Computed values

According to r²SCAN, EuGd2BeO5 (Pnma) has a ΔH_f of -3.32 eV atom⁻¹.
At the r²SCAN level, Pd2Au5Zn (P4mm) (remark: with spin-orbit coupling) shows an energy relative to competing phases of 31 meV/atom.
At the r2SCAN+rVV10 level, the (100) surface of Tl2CdBr2Cl2 (Ama2) shows a γ_surf of 0.24 J m⁻².
According to band alignment in G0W0 (on r2SCAN's bands), a (010)-oriented surface of BaSnO2 (P21/c) has an IP (G0W0, most stable surface) of 4.48 eV and an EA (G0W0, most stable surface) of 1.74 eV.